Calculated properties

| crystal | symmetry | case | functional | V/N [Å^3/atom] |
|---|---|---|---|---|
| rhombohedral europium(II) carbonate | No. 160 | at 6 GPa | GGA-PBE | 11.9 |